Calculated properties

DFT (r2SCAN) run on monoclinic TlPt(SO4)2 in C2/m, #12 finished: mean Tl Bader volume = 31.1 Å3, mean Pt Bader volume = 14.5 Å3, mean S Bader volume = 3.7 Å3, mean O Bader volume = 15.0 Å3